## SiH(NMe2)3 adsorbed on fluorinated monoclinic HfO2(-111), with 18.3 F per nm², coverage 0.76 per nm², intact
r2SCAN+rVV10 results
remark: the surface is metastable, as it has a lower form; a bond of the surface opens
shortest bond length between an N atom of the adsorbate and an Hf atom of the surface: 2.33 Å
maximum change in Si–N bond length upon adsorption: 0.081 Å
maximum change in C–N bond length upon adsorption: 0.049 Å
maximum change in Si–H bond length upon adsorption: -0.022 Å